Calculated properties

DFT (r2SCAN) gives the lanthanum silver silicide LaAg₄Si₂ (#139) a density of electronic states g(E) within roughly 0.2 eV on either side of the Fermi level of 0.317 states/eV per atom.